Calculated properties

Task: estimate the DFT (r2SCAN) result for the Y-Co-Ni compound Y2Co11Ni6 in R-3m, rhombohedral.
Answer: largest atomic moment 1.93 μB, magnetisation 1.06 T, size of the spin polarisation at Fermi level 54 % and lead of parallel spins over the best other order 91 meV per magnetic atom

Task: estimate the DFT (PBE) result for CeIr2Si2 in I4/mmm.
Answer: largest atomic moment 0.49 μB, magnetisation 0.07 T, size of the spin polarisation at Fermi level 34 % and lead of parallel spins over the best other order 6 meV per magnetic atom